{"formula": "CsAlF3", "sg": "Fm-3m", "xc": "r2SCAN", "magnetic moment [μB per atom]": 0.00}
{"formula": "CaEuGd2O5", "sg": "Cmcm", "xc": "PBE", "magnetic moment [μB per atom]": 0.00}
{"formula": "Mn₂La₃As₂F₇", "sg": "P4mm, tetragonal", "xc": "r²SCAN+U", "magnetic moment [μB per atom]": 0.00}
{"formula": "SnCdP₈", "sg": "P1, triclinic", "xc": "r2SCAN", "magnetic moment [μB per atom]": 0.00}
{"formula": "ThCs₂Se₃", "sg": "Cmcm, orthorhombic", "xc": "r²SCAN+rVV10", "magnetic moment [μB per atom]": 0.00}
{"formula": "ZnCaH₄", "sg": "I4̄2m, tetragonal", "xc": "r2SCAN", "magnetic moment [μB per atom]": 0.00}
{"formula": "Li₃BO₃", "sg": "R3c, rhombohedral", "xc": "r2SCAN", "magnetic moment [μB per atom]": 0.00}
{"formula": "RuCa₂O₄", "sg": "P2₁/c, monoclinic", "xc": "r2SCAN", "remark": "the magnetic order is undecided", "magnetic moment [μB per atom]": 0.29}